DFT results

formula  case  method  remark  ¹⁷O C_Q [MHz]  asymmetry parameter η of the electric field gradient tensor
a-InGaZnO4 cooled at a rate of 270 × 10¹² K/s  O atom (bonded to 2 In and 1 Ga; 3.28 Å from the defect) at an O vacancy holding two H (charge 0; as two H on metals; the missing O was bonded to 2 Ga and 1 Zn; nearest metals Zn at 1.8 Å, Ga at 2.0 Å, Ga at 2.2 Å, In at 3.6 Å and Zn at 3.7 Å)  r2SCAN  such values missed their lab check; a learned potential made the glass; includes a lasting rearrangement of the glass  4.01  0.23